Computed values

ZnCu$_{2}$SiTe$_{2}$Se$_{2}$ (space group Fmm2, orthorhombic), T = 300 K by r²SCAN -> percentage ratio of third-order to harmonic forces under classical thermal sampling 21, Γ$_{4ph}$ as a percentage of Γ$_{total}$ for heat-carrying phonons 12, percentage contribution of tunneling to thermal conductivity 2
CoSb2O6 (space group P42/mnm), at 300 K by r2SCAN+U -> percentage ratio of third-order to harmonic forces under classical thermal sampling 13, Γ$_{4ph}$ as a percentage of Γ$_{total}$ for heat-carrying phonons 4, percentage contribution of tunneling to thermal conductivity 1
SnNiLa$_{2}$O$_{6}$ (space group P2$_{1}$/c, monoclinic), T = 300 K by r2SCAN+U -> percentage ratio of third-order to harmonic forces under classical thermal sampling 15, Γ$_{4ph}$ as a percentage of Γ$_{total}$ for heat-carrying phonons 6, percentage contribution of tunneling to thermal conductivity 9
Bi$_{2}$Si$_{3}$O$_{9}$ (space group P6$_{3}$/m, hexagonal), T = 300 K by r²SCAN -> percentage ratio of third-order to harmonic forces under classical thermal sampling 13, Γ$_{4ph}$ as a percentage of Γ$_{total}$ for heat-carrying phonons 13, percentage contribution of tunneling to thermal conductivity 11
Sr2CaF6 (space group Immm), at 600 K by r²SCAN -> percentage ratio of third-order to harmonic forces under classical thermal sampling 29, Γ$_{4ph}$ as a percentage of Γ$_{total}$ for heat-carrying phonons 14, percentage contribution of tunneling to thermal conductivity 20
rock-salt NaCl, T = 300 K by r²SCAN -> percentage ratio of third-order to harmonic forces under classical thermal sampling 28, Γ$_{4ph}$ as a percentage of Γ$_{total}$ for heat-carrying phonons 31, percentage contribution of tunneling to thermal conductivity 3
AlMg$_{2}$AgS$_{4}$ (space group I$\bar{4}$2m, tetragonal), T = 600 K by r²SCAN -> percentage ratio of third-order to harmonic forces under classical thermal sampling 29, Γ$_{4ph}$ as a percentage of Γ$_{total}$ for heat-carrying phonons 36, percentage contribution of tunneling to thermal conductivity 16
Cs$_{2}$S$_{3}$ (space group Cmc2$_{1}$, orthorhombic), T = 300 K by r2SCAN+rVV10 -> percentage ratio of third-order to harmonic forces under classical thermal sampling 27, Γ$_{4ph}$ as a percentage of Γ$_{total}$ for heat-carrying phonons 15, percentage contribution of tunneling to thermal conductivity 13
beta-Zr$_{2}$N$_{2}$S, T = 300 K by r²SCAN -> percentage ratio of third-order to harmonic forces under classical thermal sampling 13, Γ$_{4ph}$ as a percentage of Γ$_{total}$ for heat-carrying phonons 3, percentage contribution of tunneling to thermal conductivity 1
Ta$_{2}$MgO$_{6}$ (space group P4$_{2}$/mnm, tetragonal), T = 300 K by r²SCAN -> percentage ratio of third-order to harmonic forces under classical thermal sampling 14, Γ$_{4ph}$ as a percentage of Γ$_{total}$ for heat-carrying phonons 13, percentage contribution of tunneling to thermal conductivity 8
Pt$_{3}$Ba$_{2}$O$_{8}$ (space group R$\bar{3}$m, rhombohedral), T = 600 K by r²SCAN -> percentage ratio of third-order to harmonic forces under classical thermal sampling 19, Γ$_{4ph}$ as a percentage of Γ$_{total}$ for heat-carrying phonons 6, percentage contribution of tunneling to thermal conductivity 7
CrCaP$_{2}$O$_{7}$ (space group P$\bar{1}$, triclinic), T = 300 K by r2SCAN+U -> percentage ratio of third-order to harmonic forces under classical thermal sampling 13, Γ$_{4ph}$ as a percentage of Γ$_{total}$ for heat-carrying phonons 13, percentage contribution of tunneling to thermal conductivity 14